First-principles data

r2SCAN (our DFT code, on a learned potential's structure, cutoff ev: 600, lead ang: 28, mesh ang: 48, transmission mesh ang: 180) predicts that an Ir Σ3(111) grain boundary with C at interstitial site 1 (2-fold supercell) has a specific resistance of 0.522 fΩ m².
r2SCAN (CP2K, on a learned potential's structure, mesh ang: 28, transmission mesh ang: 130) predicts that a (11-22) grain boundary in Ru has a specific resistance of 0.396 fΩ m².
r2SCAN (CP2K, on a learned potential's structure, mesh ang: 28, transmission mesh ang: 130) gives the Rh Σ9(221) GB co-doped interstitially with B at position 1, C at position 2 and S at position 3 a specific resistance of 0.818 fΩ m².
r2SCAN (our DFT code, on a learned potential's structure, mesh ang: 28, transmission mesh ang: 130) gives the Mo Σ3(111) grain boundary a specific resistance of 0.755 fΩ m².
r2SCAN (CP2K, on a learned potential's structure, mesh ang: 28, transmission mesh ang: 130) predicts that a Σ5 (310) CSL boundary in Cu with S-for-Cu substitution at the large-volume site has a specific resistance of 0.902 fΩ m².
LDA (SIESTA, on a learned potential's structure, single-ζ) gives a Σ3(112) boundary in iridium containing an interstitial chlorine impurity at site 1 a specific resistance of 0.877 fΩ m².
r2SCAN (our DFT code, on a learned potential's structure, transmission mesh ang: 130) gives the Ru (10-13) GB + 2 C (interstitial, sites 1 and 2) a specific resistance of 0.735 fΩ m².
r2SCAN (CP2K, on a learned potential's structure, mesh ang: 28, transmission mesh ang: 130) gives a Σ3 twist (110) grain boundary in W with P in hole 1 a specific resistance of 1.854 fΩ m².
r2SCAN (our DFT code, on a learned potential's structure, mesh ang: 28, transmission mesh ang: 130) predicts that the Ru (31-40) grain boundary (structure 2) with substitutional O at the loose site has a specific resistance of 1.105 fΩ m².
r2SCAN (CP2K, on a learned potential's structure, mesh ang: 28, transmission mesh ang: 130) gives a Σ5 twist (100) grain boundary in Cu with O for its tight atom a specific resistance of 0.49 fΩ m².
LDA (CP2K, unrelaxed, basis: double-ζ polarised, mesh ang: 28, transmission mesh ang: 130) predicts that the Cu Σ19(331) grain boundary has a specific resistance of 0.205 fΩ m².
r2SCAN (CP2K, on a learned potential's structure) predicts that a (11-23) GB in Ru containing C and S interstitials (sites 1 and 2, respectively), a vacancy at the open site and C substituting for Ru at the compressed site has a specific resistance of 0.84 fΩ m².